DFT results

GaB4P5 (Cm) (+3.6% shear strain between [001] and [010]) was studied in GFN1-xTB (tight binding), where its calculated bandgap equals 1.02 eV.
Within PET-MAD-S 1.6 (machine-learned potential), GaCuSeTe (I2₁2₁2₁) ((001)-plane biaxial strain: +1%) is found to have a V/N of 24.8 Å³/atom.